Computed values

Q: What does LDA give for Mo replacing Al (MoAl) (next to 6 Al and 8 Ru) in Al3Ru2 [I4/mmm] (1 of 15 replaced) (remark: doubtful: it includes the strain energy of another functional's geometry)?
A: The substitution energy is 1.26 eV.